First-principles data

* PdV₂C (No. 160): DFT (LDA) electronic density of states near the Fermi level (within about 0.2 eV) 0.891 states/eV per atom, mean Fermi velocity ⟨vF⟩ 2.475 10⁵ m/s
* NbHfCSb (No. 186): BEEF-vdW electronic density of states near the Fermi level (within about 0.2 eV) 0.338 states/eV per atom
* InCuAgSc (No. 216), biaxially strained by +2% in the (001) plane: DFT-PBEsol electronic density of states near the Fermi level (within about 0.2 eV) 0.383 states/eV per atom, mean Fermi velocity ⟨vF⟩ 5.882 10⁵ m/s, ΔE vs. the undeformed cell 3.811 meV atom⁻¹, average in-plane stress (tensile positive) 1.609 GPa
* Al₂ZnAgCa (No. 44), fixed SrAgZnAl₂ cell: BEEF-vdW electronic density of states near the Fermi level (within about 0.2 eV) 0.481 states/eV per atom
* RuAuZn2 (P4/mmm): r2SCAN+SOC electronic density of states near the Fermi level (within about 0.2 eV) 0.363 states/eV per atom, mean Fermi velocity ⟨vF⟩ 5.532 10⁵ m/s
* Ti4RhPd (P4/mmm), -3% biaxial strain in the (001) plane, other dimensions held: DFT-HSE06 electronic density of states near the Fermi level (within about 0.2 eV) 0.399 states/eV per atom, ΔE vs. the undeformed cell 35.47 meV atom⁻¹, average in-plane stress (tensile positive) -13.21 GPa
* Nb₂W (No. 2): TM electronic density of states near the Fermi level (within about 0.2 eV) 0.998 states/eV per atom
* ReMoTiS₆ (No. 8), at a pressure of 4.5 GPa: r2SCAN+rVV10 electronic density of states near the Fermi level (within about 0.2 eV) 0.176 states/eV per atom
* AgPt₂Zr (No. 123): DFT (LDA) electronic density of states near the Fermi level (within about 0.2 eV) 0.295 states/eV per atom, mean Fermi velocity ⟨vF⟩ 6.585 10⁵ m/s
* RhLa₂Se (No. 123): DFT-r2SCAN electronic density of states near the Fermi level (within about 0.2 eV) 0.746 states/eV per atom, mean Fermi velocity ⟨vF⟩ 4.220 10⁵ m/s
* ZnCaGe (No. 194), fixed CaZnSi cell: DFT-HSE06 electronic density of states near the Fermi level (within about 0.2 eV) 0.144 states/eV per atom
* AlZr2Ti (P4/mmm), on the lattice of MgZr2Ti: TPSS electronic density of states near the Fermi level (within about 0.2 eV) 1.227 states/eV per atom, mean Fermi velocity ⟨vF⟩ 2.460 10⁵ m/s
* Zn₂AgBa (No. 166): DFT-r2SCAN electronic density of states near the Fermi level (within about 0.2 eV) 0.629 states/eV per atom, mean Fermi velocity ⟨vF⟩ 5.330 10⁵ m/s, direction-averaged Drude plasma frequency 4.961 eV, ħω_p,ab 5.630 eV, free-carrier plasma energy in the c direction 3.230 eV, orientation-averaged ρλ product 14.44 10⁻¹⁶ Ω m²
* MnPb₂O₂Cl₂ (No. 139): DFT-HSE06 electronic density of states near the Fermi level (within about 0.2 eV) 0.049 states/eV per atom, spin polarization near EF 44.94 %, largest atomic spin magnetic moment 4.284 μB
* Al₅N₂As₂Sb (No. 160): DFT-HSE06 (remark: doubtful) electronic density of states near the Fermi level (within about 0.2 eV) 0.050 states/eV per atom
* Sn₄Cu₂Pd (No. 166): DFT-PBEsol electronic density of states near the Fermi level (within about 0.2 eV) 0.367 states/eV per atom, Voigt–Reuss–Hill shear modulus 31.44 GPa, Young's modulus (Voigt–Reuss–Hill average) 84.49 GPa, stiffness matrix element C11 125.5 GPa, stiffness matrix element C12 80.89 GPa, stiffness matrix element C13 63.50 GPa
* GaBaSi (No. 187): DFT-PBEsol electronic density of states near the Fermi level (within about 0.2 eV) 0.496 states/eV per atom, mean Fermi velocity ⟨vF⟩ 4.641 10⁵ m/s, direction-averaged Drude plasma frequency 3.552 eV, ħω_p,ab 4.026 eV, free-carrier plasma energy in the c direction 2.332 eV, orientation-averaged ρλ product 20.80 10⁻¹⁶ Ω m²
* WSSe (No. 12): rVV10 electronic density of states near the Fermi level (within about 0.2 eV) 0.377 states/eV per atom
* Zn₂TiSi (No. 123): optB88-vdW electronic density of states near the Fermi level (within about 0.2 eV) 0.316 states/eV per atom, mean Fermi velocity ⟨vF⟩ 5.952 10⁵ m/s
* LuNi2Si2 (I4/mmm): BLYP electronic density of states near the Fermi level (within about 0.2 eV) 0.591 states/eV per atom
* HfZr2TiN2 (Amm2): DFT-r2SCAN electronic density of states near the Fermi level (within about 0.2 eV) 0.456 states/eV per atom, direction-averaged Drude plasma frequency 3.717 eV, orientation-averaged ρλ product 15.13 10⁻¹⁶ Ω m²
* RuTi₂Ta (No. 123): DFT-PBEsol electronic density of states near the Fermi level (within about 0.2 eV) 0.884 states/eV per atom, mean Fermi velocity ⟨vF⟩ 4.042 10⁵ m/s, Voigt–Reuss–Hill shear modulus 80.59 GPa, Young's modulus (Voigt–Reuss–Hill average) 211.4 GPa, stiffness matrix element C11 335.6 GPa, stiffness matrix element C12 121.8 GPa
* ZnSn₂PbTe₄ (No. 12): DFT-HSE06 electronic density of states near the Fermi level (within about 0.2 eV) 0.053 states/eV per atom
* GaNi₂La (No. 194): WC electronic density of states near the Fermi level (within about 0.2 eV) 0.765 states/eV per atom